Calculated properties

When Sb$_2$Se$_2$Te [R-3m, No. 166] (+2% (0001) biaxial strain) is calculated with LDA, the energy difference ΔE with respect to the unstrained lattice is 5.910 meV/atom and the mean in-plane stress σ$_∥$ (positive = tensile) is 1.684 GPa. We ran r2SCAN on rock-salt vanadium(III) nitride [Fm-3m, No. 225] (in the unit cell of VC) and found that its N(E$_F$) is 0.912 states/eV per atom and its mean magnitude of the group velocity on the Fermi surface is 4.265 10⁵ m/s.